formula & symmetry & method & remark & conduction-band effective mass [mₑ] \\
\hline
NaLiTaNbO6 & R3 & PW91 & doubtful & 2.32 \\